Simulation summary

Formula & Case & Functional & Remark & Segregation energy at the most favorable segregation site, referenced to the lowest-energy bulk Mo site (negative means segregation is favorable) [eV] \\
\hline
Ru-decorated Σ19 (116)/[1$\bar{1}$0] STGB in BCC Mo & boundary loaded with 1.63 solute atoms per nm² & DFT-r2SCAN & this method missed its lab check & -1.17 \\